Calculated properties

r2SCAN+D3(BJ) run on InAlAsBi (R3m) finished: volume = 29.7 Å³ per atom
revPBE run on trigonal CoNi2Si6 (P-3m1), -1.5% biaxial strain in the (0001) plane finished: volume = 13.1 Å³ per atom